First-principles data

PBEsol gives Cl3F3Lu2 [No. 187] a formation energy of -2.78 eV/atom.
PBE predicts that Ba2F3Hf2N3 [No. 99] has a formation energy of -2.18 eV/atom.
RPBE gives CsCl-type CoFe a formation energy of -0.09 eV/atom.
r2SCAN predicts that Hf2ZrNiSi4 [Pm] has a formation energy of -0.60 eV/atom.